Calculated properties

r2SCAN+U+rVV10 gives Mn3Cr2I12 in R-3 a largest local moment of 4.59 μB, a saturation magnetization of 0.44 T and an energetic preference for ferromagnetism over the lowest-lying alternative ordering of 13 meV per magnetic atom.

PBE linear response predicts that cubic double perovskite Sr2CrMoO6 (transition: Curie) has a paramagnetic Curie temperature θp from linear-response theory of 595 K and a width of the magnon spectrum calculated by linear response of 194 meV.

r2SCAN gives CoB9N9 in R3m a calculated density of 3.93 g/cm³, an energy above the convex hull of competing phases of 205 meV/atom, an energy of cohesion of 6.55 eV/atom and a DOS at the Fermi level of 0.09 per eV per atom.

r2SCAN+rVV10 predicts that alpha-MgCl2 in R-3m has a ΔHf of -2.23 eV/atom. In the lab, it shows a formation enthalpy of -641.6 kJ/mol, or -2.2166 eV/atom (chloromagnesite, 298 K).

r2SCAN predicts that Cs2P4O11 in C2 has a mean atomic volume of 20.9 A^3/atom.

r2SCAN predicts that Hf2ZrAu in P42/mmc has a calculated density of 13.14 g/cm³, an energy above the convex hull of competing phases of 33 meV/atom, an energy of cohesion of 5.78 eV/atom and a DOS at the Fermi level of 0.89 per eV per atom.

r2SCAN+U+rVV10 gives Ni2FeO3F in C2/m a mean atomic volume of 10.3 A^3/atom.

r2SCAN+U predicts that K3CoF6 in P-1 has a net magnetization of 0.00 μB/atom.

diffusion Monte Carlo on cohesion (with LDA's fixed nodes) predicts that CaMgSi in Pnma has a diffusion Monte Carlo cohesive energy of 2.93 eV/atom.

HSE06 gives NaHf2NF6 in C2/m a ΔHf of -3.30 eV/atom.

r2SCAN+rVV10 predicts that LuCl3 in P63/mmc has a calculated density of 3.80 g/cm³, an energy above the convex hull of competing phases of 116 meV/atom and an energy of cohesion of 4.64 eV/atom. As measured, LuCl3 (C2/m) has a density of 3.98 g/cm³.

r2SCAN+rVV10 gives AgNiF4 in P21/c (remark: the magnetic order is undecided) a net magnetization of 0.17 μB/atom.

r2SCAN+U gives Ni12Fe11TiO32 in R3m (remark: the magnetic order is undecided) a net magnetization of 0.11 μB/atom.

r2SCAN gives Lu8Te in P-62m a ΔHf of -0.31 eV/atom.

PBE gives LaAuO in P4/nmm a ΔHf of -2.22 eV/atom.

r2SCAN+rVV10 gives CsAuO2 in Cmcm a shear modulus G of 12 GPa and an elastic modulus (E) of 33 GPa.

r2SCAN+U gives CaLaV2O6 in P21 a net magnetization of 0.00 μB/atom.

r2SCAN predicts that Th3Al4 in Immm has a net magnetization of 0.16 μB/atom.

r2SCAN predicts that Rb2MnS4 in I41/amd has a mean atomic volume of 31.3 A^3/atom.

r2SCAN gives Cs2CoCrS4 in C2 a net magnetization of 0.00 μB/atom.

r2SCAN+D4 predicts that Bi2TeS2 in Immm has a calculated band gap Eg of 1.03 eV.

r2SCAN+rVV10 gives Rb3Pd2Sc3Se10 in Cm (spin-unpolarized) a calculated lowest direct bandgap of 0.57 eV.

r2SCAN gives LiAl2NbO6 in R3 a mean atomic volume of 9.5 A^3/atom.

PBE predicts that MnFeCoRh in F-43m has a ΔHf of -0.04 eV/atom.

r2SCAN predicts that VMnSi4 in Cmmm has a mean atomic volume of 11.8 A^3/atom.

optB86b-vdW gives KErTe2 in R-3m a calculated density of 5.57 g/cm³.

r2SCAN+rVV10 gives NaAg4P2 in Cmmm a mean atomic volume of 17.8 A^3/atom.

r2SCAN gives PuNi4Cd in F-43m (element: H) an average binding energy Eb of H in the voids of the host lattice of 0.10 eV/atom, a volumetric strain ΔV/V0 due to filling with H of 5.0 %, a hydrogen uptake in atoms per formula unit of 1, an E_hull of the H-filled phase (that phase excluded from the hull) of 43 meV/atom and an average volume change per H atom added of 4.3 Å³.

r2SCAN linear response gives Rb2CoPtF6 in P4/mmm a width of the magnon spectrum calculated by linear response of 253 meV, a paramagnetic Curie temperature θp from linear-response theory of -471 K and a linear-response magnon speed of 42.2 km/s.

PBE gives CrNbO4 in I41md a mean atomic volume of 11.0 A^3/atom.

r2SCAN predicts that LiLaMg2 in Fm-3m (no spin) has a calculated density of 3.03 g/cm³, an energy of cohesion of 2.26 eV/atom and a DOS at the Fermi level of 0.44 per eV per atom.

r2SCAN+D4 gives (C2N2SCl2)(Cl2) in P-1 a calculated density of 1.91 g/cm³ and an energy above the convex hull of competing phases of 194 meV/atom.